Simulation summary

At the HSE06@PBE level, Ge$_2$Sb$_2$S$_5$ in Cm, #8 (+0.8% uniaxial strain along [001]) (remark: doubtful: the cells may differ in a second way, such as a distortion that only some of them made, so their differences needn't come from the stated change) shows a calculated E$_g$ (direct) of 0.654 eV.